In the lab, Cr3Si (phase not stated) shows a work function of 3.23 eV (1400 K, thermionic emission). Calculations on the (211) facet of A15 Cr₃Si (non-spin-polarized) with DFT-PBEsol yield a WF of 4.52 eV. Calculations on the (112̄0) facet of Mg₄Rh₃Au in R3̄m, #166 with DFT-r2SCAN yield a WF of 4.20 eV. Calculations on the (111) surface of A15 Ti3Ir in Pm-3n with DFT-PBEsol yield a WF of 3.59 eV. Calculations on the (0001) facet of Zr₅CuSb₃ in P6₃/mcm, #193 with DFT-r2SCAN yield a WF of 3.26 eV. Calculations on the (010) facet of ScTi₄N₅ in Immm, #71 with DFT-r2SCAN yield a WF of 2.61 eV. With DFT-r2SCAN, we obtain for the (100) facet of Ti₅Si₄ in P4₁2₁2, #92 a WF of 4.21 eV. Calculations on the (013) facet of MnFeGa₂ in Pmmm, #47 with DFT-r2SCAN yield a WF of 4.37 eV. With DFT-r2SCAN, we obtain for the (100) facet of Rb₂LaNb₂O₇ in Cmcm, #63 a WF of 1.70 eV. With DFT-r2SCAN, we obtain for the (111) surface of CoIr5 in Cmmm a WF of 4.94 eV. Calculations on the (10-13) surface of ScRh3Al2 in P-3m1 with DFT-r2SCAN yield a WF of 4.25 eV. Calculations on the (101) facet of CrB₄ in Pnnm, #58 (non-spin-polarized) with DFT-r2SCAN yield a WF of 5.27 eV. Calculations on the (221) facet of NiCd₃ in P4₂/mnm, #136 (non-spin-polarized) with DFT-r2SCAN yield a WF of 4.08 eV. With DFT-r2SCAN, we obtain for the (103) surface of Mo3Si4 in I4/mmm a WF of 4.90 eV. Calculations on the (10-11) surface of ThNi2H6 in P6/mmm (no spin) with DFT-r2SCAN yield a WF of 3.71 eV. In the lab, TiSi2 (Fddd) shows a work function of 4 eV. Calculations on the (151) surface of C49 TiSi2 in Cmcm with DFT-r2SCAN yield a WF of 4.37 eV. With DFT-r2SCAN, we obtain for the (101̄1) facet of D019 Co₃Pt a WF of 4.48 eV.